Task: estimate the PBEsol result for Cd2GaPN4 (Pmn21).
Answer: lowest zone-centre optic mode frequency (negative when imaginary) 75.92 1/cm

Task: estimate the LDA result for L12 PtPd$_3$ (ε$_{biax}$ = -3% in the (001) plane, all other strains zero) (remark: doubtful).
Answer: mean Fermi speed 2.733 10⁵ m/s

Q: What does MACE-MPA-0 (machine-learned potential) give for Mg$_2$CdHgTe$_4$ (Pm)?
A: The bulk modulus B$_0$ is 20 GPa.

Task: estimate the PBEsol result for WPtHg (P4/nmm) (on the lattice of WPtAg) (remark: without LO-TO splitting).
Answer: highest Γ-point phonon frequency 229 1/cm

Q: What does r²SCAN give for CuSb$_2$ (Pnnm)?
A: The cell volume per atom is 23 Å³ per atom.

Task: estimate the SG4 result for InSc$_2$Al$_2$N$_5$ (Imm2).
Answer: calculated band gap 2.0 eV

Q: What does DSH give for HgZn$_4$SeTe$_4$ (Cm) (biaxial ε$_∥$ = +0.75%, (001) plane)?
A: The calculated lowest direct bandgap is 1.627 eV.

Q: What does BEEF-vdW give for MoSeTe (P-3m1)?
A: The lowest zone-centre optic mode frequency (negative when imaginary) is 13.01 1/cm.